Simulation summary

Sn<sub>2</sub>GeSe<sub>3</sub> (space group P-3m1), (0001) in-plane biaxial strain of -0.75% by DFT (PBE) -> lattice parameter a 4.159 Å, c-axis lattice parameter 10.36 Å, ρ 5.852 g/cm^3, mean nearest-neighbour (NN) spacing 2.936 Å, shortest Ge nearest-neighbour distance 2.867 Å, maximum distance from Ge to its first-shell neighbors 2.867 Å
AgCu<sub>2</sub>Sn (space group Fm-3m), (111) in-plane biaxial strain of +1.5% by DFT (PBE) -> lattice parameter a 6.425 Å, ρ 8.860 g/cm^3, mean nearest-neighbour (NN) spacing 2.732 Å, shortest Sn nearest-neighbour distance 2.729 Å, maximum distance from Sn to its first-shell neighbors 2.800 Å, ε<sub>zz</sub> (z normal to the (111) plane) -1.067 %